Computed values

Calculations on Gd,Sc-codoped polar orthorhombic (Pca2_1) Hf0.5Zr0.5O2 with Gd on 6.25% and Sc on 6.25% of the cation sites and compensating vacancies on 3.12% of the O sites (fully relaxed (zero stress), one Hf14Zr14Gd2Sc2O62 SQS realization, single ferroelectric domain, Voigt axes 1 ∥ long lattice vector and 3 ∥ P counted from fluorite) with DFT-PBEsol (remark: not checked against measurements; the polar phase is strongly distorted) yield a piezo coefficient d31 of 4.9 pm/V, a piezo coefficient d32 of -2.4 pm/V, a piezo coefficient d15 of 6.9 pm/V and a piezo coefficient d24 of 15.6 pm/V.
Calculations on a Zn atom (bonded to 4 O; 3.74 Å from the defect) at an O vacancy holding one H (charge -1; as H on metal; the missing O was bonded to 1 In and 3 Zn; nearest metals Zn at 1.5 Å, Zn at 1.8 Å, In at 2.0 Å, Zn at 2.5 Å and Zn at 3.1 Å) in a-InZnO (In:Zn = 1:3) with DFT-r2SCAN (remark: not checked against measurements; a learned potential made the glass; it may ionize in a larger cell; metals trap two of the electrons, and in HSE06 such forms are almost never as stable as charge +1; without the cell's charged background, about 0.2 eV higher per unit of positive charge; with the core hole its sign may differ) yield an initial-state contribution to the Zn 1s binding energy shift from the average over Zn atoms in the defect-free film of 0.21 eV and an initial-state Zn 1s core-level shift (CLS) from the same atom's binding energy in the pristine structure of 0.03 eV.
With PBE0-D3(BJ), we obtain for the gas-phase reaction CrO2(NMe2)2 → CrO2H(NMe2) + MeN=CH2 (remark: not checked against measurements) a molar enthalpy of reaction, Δ_rH_m, at 298 K of 157.4 kJ mol⁻¹ and a ΔS of reaction at T = 298 K and p = 1 bar of 175 J/(mol K).
With ωB97X-D3(BJ), we obtain for gaseous ZrCl2⁺ (doublet, cation of: zirconium dichloride) a stockholder (Hirshfeld) charge on Zr of 1.07 e, a q_Hirshfeld per Cl atom of -0.04 e, a Hirshfeld ρ_s(Zr) of 0.98 and a Hirshfeld spin population per Cl atom of 0.01.
Calculations on the gas-phase reaction HfCp2(OiPr)2 → HfCp2H(OiPr) + Me2CO with PBE0-D3(BJ) (remark: not checked against measurements) yield a molar enthalpy of reaction, Δ_rH_m, at 298 K of 173.9 kJ mol⁻¹ and a ΔS of reaction at T = 298 K and p = 1 bar of 200 J/(mol K).
With r2SCAN+rVV10, we obtain for one H2O molecule in borophosphosilicate glass with three B and two P to 14 Si (modelled as Si28B6P4O75) (at one cell's lowest site, centred 2.81 Å from the nearest atom of the undisturbed glass, closest contact H to O 1.88 Å, at rest) (remark: the glass is a bond-switching model) a guest harm. vib. freq. (7th highest, glass fixed) of 180 1/cm, a guest harm. vib. freq. (8th highest, glass fixed) of 130 1/cm and a guest harm. vib. freq. (9th highest, glass fixed) of 110 1/cm.
With DFT-PBEsol, we obtain for one adsorbed Mo atom on an Pt(100) substrate (remark: the same calculation in r2SCAN+rVV10 missed its lab check on barriers; the adatom is metastable, as it's lower once it enters or rearranges the surface) a lowest hopping diffusion barrier of 1.830 eV and an adatom–surface atom exchange barrier, E_ex of 0.098 eV.
Calculations on O vacancy near the amorphous HfO2/amorphous InGaZn4O7 interface (2.9 Å into the amorphous InGaZn4O7 from interface 2, total charge 0, reaction: the O vacancy + H2 → 2 H on its cations) with r2SCAN+rVV10 + transition-state theory with a kT/h prefactor (remark: one path at one site in one model; the reactants have a lower arrangement; not checked against measurements) yield a log10 k_f (k_f in s⁻¹, ZPE-corrected) at 125 °C of 9.0 and a log10 k_f (k_f in s⁻¹, ZPE-corrected) at 400 °C of 10.9.
Calculations on a Ga atom (bonded to 4 O; 3.23 Å from the defect) at an O vacancy (charge +2; the missing O was bonded to 4 In; nearest metals In at 2.0 Å, In at 2.2 Å, In at 2.5 Å, Ga at 3.2 Å and In at 3.5 Å) in a-InGaO (In:Ga = 1:2) with HSE06 on r2SCAN geometries (remark: such values missed their lab check; a learned potential made the glass; includes a lasting rearrangement of the glass) yield a ⁷¹Ga quadrupolar coupling constant C_Q of 3.4 MHz.
Calculations on an O vacancy near the interface of amorphous SiO2 on amorphous InGaZnO4 (4.3 Å into the amorphous InGaZnO4 from interface 2, at a site bonded to 4 Zn) with DFT-r2SCAN (remark: one site in one model; one charge is only metastable; a nearby site is lower; a lower state of another sort isn't counted; not converged with the cell's size; a lower structure may be missing; the same calculation in HSE06 missed its lab check) yield a (+2/+1) charge transition level above the a-InGaZnO4 VBM of 2.64 eV.
Calculations on the transition state of the gas-phase addition MoOCl4 + BCl3 → Mo(BCl2O)Cl5 (singlet path, step 1 of 2) with ωB97X-D3(BJ) yield an unsigned imaginary frequency ν_i of 265 1/cm and a sum of Hirshfeld charges on the atoms of the first reactant of 0.06 e.
With B2GP-PLYP-D3(BJ)//ωB97X-D3(BJ), we obtain for the gas-phase dissociation GeFI → GeF + I (remark: not checked against measurements) a BDE(0 K) of 2.90 eV.
Calculations on an interstitial niobium atom (Nb_i) in Si (charge +2, spin 3/2, about Td symmetry, nucleus: Nb with 10 Si at 2.49 to 2.79 Å, part of the defect and with the most spin) with DFT-HSE06 (remark: transition-metal guests' couplings missed their lab check; sensitive to the k-mesh; much of the isotropic part may be the PAW potential's error; the PAW potential put a test molecule's isotropic part far off; the orbital term is left out, and may be large) yield an isotropic part of the ⁹³Nb hyperfine tensor of -74.4 MHz.
Calculations on antipolar orthorhombic (Pbca) HfO2 doped with 9.38 cat.% Ce (zero pressure, one Hf29Ce3O64 SQS) with r2SCAN+rVV10 yield a smallest pseudocubic lattice constant of 5.038 Å, a second-longest pseudocubic lattice parameter of 5.092 Å and a largest pseudocubic lattice parameter of 5.247 Å.
Calculations on Zn/W co-substituted wurtzite GaN with cation-site fractions of 12.5% Zn and 4.17% W (zero pressure, one Ga40Zn6W2N48 SQS) with r2SCAN+rVV10 (remark: this method missed its lab check) yield an ε_∞,⊥ of 5.86 and a high-frequency dielectric constant parallel to the c axis of 6.15.
With DFT-HSE06, we obtain for missing oxygen atom in amorphous In-Ga-Zn oxide with In, Ga and Zn in the atomic ratio 3:1:2 (168-atom supercell, sample 2) (remark: a learned potential made the glass; not checked against measurements) a long-range E_m from the lowest-energy site in the +2 charge state of 1.44 eV.